DFT results

We ran PBEsol on cubic Ag1 F6 Rb2 Ru1 [Fm-3m] (remark: doubtful: the average over energy may be far from the value at the Fermi level itself, and can even change the other way) and found that its density of states within about 0.2 eV of the Fermi energy is 0.830 states/eV per atom.

When tetragonal Ag2 Al4 Ir1 Pt1 [P4mm] (+1.5% uniaxial strain along [100]) is calculated with PBEsol, the density of states within about 0.2 eV of the Fermi energy is 0.300 states/eV per atom, the strain energy per atom is 1.201 meV per atom and the σ_uniaxial (tensile > 0) is 1.293 GPa.

When trigonal C3 Si1 V1 W1 [P3m1] is calculated with SCAN, the density of states within about 0.2 eV of the Fermi energy is 0.411 states/eV per atom.

When tetragonal Ir4 Mg3 Si1 [I4/mmm] (on the lattice of Ir4Zn3Si) is calculated with WC, the density of states within about 0.2 eV of the Fermi energy is 0.327 states/eV per atom.

We ran vdW-DF3-opt1 on tetragonal Au1 Cu1 Ge2 La1 [I-4m2] and found that its density of states within about 0.2 eV of the Fermi energy is 0.269 states/eV per atom.

When orthorhombic Rh2 Ta1 [Immm] (on the lattice of TaPt2) is calculated with r2SCAN, the density of states within about 0.2 eV of the Fermi energy is 1.062 states/eV per atom and the average vF is 3.205 10⁵ m/s.

We ran PBEsol on tetragonal Co5 Ta1 Zn4 [P4/mmm] and found that its density of states within about 0.2 eV of the Fermi energy is 0.971 states/eV per atom, its spin polarization near EF is -41.81 % and its largest local spin magnetic moment μ_spin is 0.767 μB.

We ran rMS-RPBEl on tetragonal Al2 Mg1 Si1 Zn1 [I4mm] (on the lattice of MgZnGaAl2) and found that its density of states within about 0.2 eV of the Fermi energy is 0.405 states/eV per atom.